Task: estimate the SevenNet-0 (machine-learned potential) result for honeycomb Na2IrO3 (uniaxially strained by -2.4% along [010]).
Answer: energy relative to the unstrained structure 2.260 meV atom⁻¹ and uniaxial stress (tension positive) -2.521 GPa

Q: What does DFT (LDA) give for Hg2Cd2SeSTe2 in Pmm2 (biaxially strained by -1% in the (001) plane)?
A: The energy relative to the unstrained structure is 0.904 meV atom⁻¹ and the average in-plane stress (tensile positive) is -0.458 GPa.